Computed values

CrBaS2 (space group Cmcm)
functional: PBE
density: 4.14 g/cm³
energy above competing phases: 32 meV/atom
cohesive energy: 4.37 eV/atom